With r²SCAN+rVV10, we obtain for InMe3 adsorbed on bare Si(111), with adatoms and rest atoms (2×2) (coverage 0.65 per nm², intact) (remark: at best metastable, as a reacted form is lower in r2SCAN+rVV10) a shortest In-Si bond length between adsorbate and surface of 2.75 angstrom and a largest Δd(In-C) on adsorption of 0.032 angstrom.